DFT results

- anti-ReO3 copper nitride, copper-site titanium, sublattice concentration 1/24: PBEsol (remark: doubtful: the cell isn't fully relaxed) substitution energy -0.33 eV
- ordered Cd0.375Hg0.625Se [Pm, no. 6], cadmium-site indium (site 1 of 3), sublattice concentration 1/6: LDA (remark: doubtful: it includes the strain energy of another functional's geometry) substitution energy 0.31 eV
- Ga2SSeTe [Cm, no. 8], sulfur-site chlorine, sublattice concentration 1/6: vdW-DF2 substitution energy 0.17 eV
- γ-molybdenum monocarbide [P-6m2, no. 187], molybdenum-site cobalt, sublattice concentration 1/18: r2SCAN substitution energy 2.77 eV
- ordered Ge0.75Si0.25 [R-3, no. 148], silicon-site arsenic, sublattice concentration 1/16: LDA (remark: doubtful: it includes the strain energy of another functional's geometry) substitution energy 0.07 eV
- Hf4Zr3C7 [Cm, no. 8], carbon-site boron (site 4 of 7), sublattice concentration 1/21: r²SCAN+D3(BJ) (remark: doubtful: it includes the strain energy of another functional's geometry) substitution energy 1.35 eV
- Ir2NiGa [Fm-3m, no. 225], iridium-site ruthenium, sublattice concentration 1/16: MACE-MPA-0 (machine-learned potential) substitution energy 0.13 eV
- InCuHfSe3 [Cmcm, no. 63], indium-site cadmium, sublattice concentration 1/6: r2SCAN substitution energy 0.75 eV
- body-centered cubic sodium, titanium substitutional, sublattice concentration 1/32: PET-OMat-S (machine-learned potential) substitution energy 2.75 eV
- Ti2WMoC3 [P1, no. 1], molybdenum-site tantalum, sublattice concentration 1/4: HSE06 substitution energy -0.80 eV
- Y6Bi2Sb3Te [P-1, no. 2], antimony-site tungsten (site 1 of 2), sublattice concentration 1/9: r2SCAN substitution energy 7.12 eV
- CrB-type strontium monogermanide, strontium-site calcium, sublattice concentration 1/16: PBEsol substitution energy 0.00 eV
- WZnAl2 [I4/mmm, no. 139], aluminum-site gallium, sublattice concentration 1/18: PBEsol substitution energy 0.22 eV
- MgAlB4 [P6/mmm], Sn substituting for Al, 1 in 4: r2SCAN (remark: doubtful) substitution energy 3.87 eV
- In7Sn3 [P63mc], Ga substituting for In (6-fold site), 1 in 28: HSE06 substitution energy -0.05 eV
- ScGeTaO6 [P42nm, no. 102], scandium-site hafnium, sublattice concentration 1/4: r2SCAN (remark: doubtful) substitution energy 0.95 eV
- PtPd12In3 [P4/mmm, no. 123], indium-site cadmium (site 1 of 2), sublattice concentration 1/6: mBEEF substitution energy 0.93 eV
- La3CoSn [Pm-3m, no. 221], cobalt-site copper, sublattice concentration 1/8: PBEsol (remark: doubtful) substitution energy 1.35 eV
- Al (aluminum) [I4/mmm, no. 139], vanadium substitutional, sublattice concentration 1/36: LDA (remark: doubtful: it includes the strain energy of another functional's geometry) substitution energy -0.51 eV
- Hf2InTe4 [P2/m, no. 10], hafnium-site tantalum (site 1 of 2), sublattice concentration 1/8: vdW-DF-C09 (remark: doubtful: it includes the strain energy of another functional's geometry) substitution energy 1.92 eV
- Sc2Zn3In3 [Pmmm, no. 47], scandium-site lutetium, sublattice concentration 1/8: r²SCAN+SOC substitution energy 0.09 eV
- Pb6SSe2Te3 [P3m1, no. 156], selenium-site iodine (site 2 of 2), sublattice concentration 1/8: SOGGA (remark: doubtful: it includes the strain energy of another functional's geometry) substitution energy 0.15 eV
- RuAl2 [I4/mmm, no. 139], aluminum-site titanium, sublattice concentration 1/18: BEEF-vdW substitution energy 0.56 eV
- Ta4C2SbAs [P-6m2], Si substituting for As, 1 in 4: rMS-RPBEl (remark: doubtful: it includes the strain energy of another functional's geometry) substitution energy 0.54 eV
- Ra2CuPoO6 [Fm-3m, no. 225], polonium-site bromine, sublattice concentration 1/4: r²SCAN+SOC (remark: doubtful: it includes the strain energy of another functional's geometry) substitution energy 3.45 eV
- TaSi2 (tantalum disilicide) [P3112, no. 151], tantalum-site scandium, sublattice concentration 1/9: PBEsol substitution energy 0.06 eV
- Ti3Zn2Ga [C2/m], Cd substituting for Ga, 1 in 6: PET-OMat-S (machine-learned potential) substitution energy 1.26 eV
- NbPd14Zn [P4/mmm, no. 123], palladium-site indium (site 1 of 5), sublattice concentration 1/28: HSE06 substitution energy -2.14 eV
- HfTi4C2N3 [R3m, no. 160], titanium-site zirconium (site 3 of 4), sublattice concentration 1/16: HSE06 substitution energy 0.35 eV
- Ta3WIr4 [Pmmm], Au substituting for Ir (next to 4 Ir, 6 Ta and 2 W), 1 in 16: r2SCAN substitution energy 1.23 eV
- Ca5Bi3 [P63/mcm, no. 193], bismuth-site cadmium, sublattice concentration 1/12: HSE06 substitution energy 1.98 eV
- A15 Ta3Au [Pm-3n], Hf substituting for Ta, 1 in 24: optB88-vdW (remark: doubtful: it includes the strain energy of another functional's geometry) substitution energy -0.42 eV